Simulation summary

r2SCAN meta-GGA gives RuMg8Cu16Si7Se24S8(001) (space group Cm, no. 8) (remark: may be polar) a specific surface energy of 0.5 J/m^2.